First-principles data

| compound | functional | remark | result |
|---|---|---|---|
| Ag (111)/LaGa<sub>2</sub> (0001) interface | r2SCAN+rVV10 | - | work of interfacial separation 2.08 J/m^2; shortest interatomic distance across the interface 2.58 Å; V<sub>CPD</sub> 0.19 eV |
| GaAs (110)/Sb<sub>2</sub>S<sub>3</sub> (100) interface | r2SCAN+rVV10 | - | work of interfacial separation 0.30 J/m^2; shortest interatomic distance across the interface 2.54 Å; interfacial dipole energy 0.81 eV |
| Ta<sub>2</sub>Se (001)/TiO<sub>2</sub> (100) (P4<sub>2</sub>/mnm) interface | r2SCAN+rVV10 | this method failed a lab check: work of separation | work of interfacial separation 0.36 J/m^2 |
| hexagonal C (0001)/RbH (100) interface | r2SCAN+rVV10 | this method failed a lab check: work of separation | work of interfacial separation 0.24 J/m^2 |
| AgMg (110) on a TaN-terminated Ta<sub>2</sub>N (11−21) substrate | r2SCAN+rVV10 | - | work of separation (WoS) 2.35 J/m^2; work of adhesion (limited to the metal's work of cohesion) 2.18 J/m^2; contact angle θ 0 °; interface spacing 2.27 Å |
| F-43m CdSe(110) on I-42d CuGaTe2(110) | r2SCAN+rVV10 | - | work of separation (WoS) 0.94 J/m^2; shortest interatomic distance across the interface 2.39 Å; dipole at the interface 0.09 eV |
| FePt (001)/Cu<sub>2</sub>CdSnS<sub>4</sub> (001) interface | r2SCAN+rVV10 | this method failed a lab check: work of separation | work of interfacial separation 2.24 J/m^2 |
| CsS (010)/IrF<sub>3</sub> (0001) interface | r2SCAN+rVV10 | - | work of interfacial separation 1.38 J/m^2; shortest interatomic distance across the interface 2.04 Å; interfacial dipole energy -3.27 eV |
| La<sub>10</sub>Si<sub>8</sub>O<sub>3</sub> (10-10)/Sr<sub>3</sub>P<sub>2</sub>O<sub>8</sub> (0001) interface | r2SCAN+rVV10 | this method failed a lab check: work of separation | work of interfacial separation 0.96 J/m^2 |
| Im-3m Nb(110) on Pbcn MgNb2O6(100) | r2SCAN+rVV10 | this method failed a lab check: work of separation | work of interfacial separation 2.57 J/m^2 |
| Cr<sub>5</sub>B<sub>3</sub> (112)/TiSi (001) interface | r2SCAN+rVV10 | - | work of interfacial separation 4.36 J/m^2; shortest interatomic distance across the interface 2.17 Å; V<sub>CPD</sub> -0.05 eV |
| Y<sub>3</sub>Al<sub>5</sub>O<sub>12</sub> (110)/TiPtGe (110) interface | r2SCAN+rVV10 | - | work of interfacial separation 2.23 J/m^2; shortest interatomic distance across the interface 1.77 Å; interfacial dipole energy -1.26 eV |
| MoGe<sub>2</sub> (001)/PdCoO<sub>2</sub> (01-12) interface | r2SCAN+rVV10 | - | work of interfacial separation 2.89 J/m^2; shortest interatomic distance across the interface 1.98 Å; V<sub>CPD</sub> -0.71 eV |
| WN (0001)/SrCu<sub>2</sub>O<sub>2</sub> (100) interface | r2SCAN+rVV10 | this method failed a lab check: work of separation | work of interfacial separation 2.64 J/m^2 |
| ZnGa<sub>2</sub>O<sub>4</sub> (110)/AlInAs<sub>2</sub> (112) [zincblende (110)] interface | r2SCAN+rVV10 | - | work of interfacial separation 1.37 J/m^2; shortest interatomic distance across the interface 1.80 Å; interfacial dipole energy 0.21 eV |
| RbTmS<sub>2</sub> (10-14)/Ba<sub>3</sub>V<sub>2</sub>O<sub>8</sub> (01-12) interface | r2SCAN+rVV10 | - | work of interfacial separation 0.69 J/m^2; shortest interatomic distance across the interface 2.27 Å; interfacial dipole energy 1.03 eV |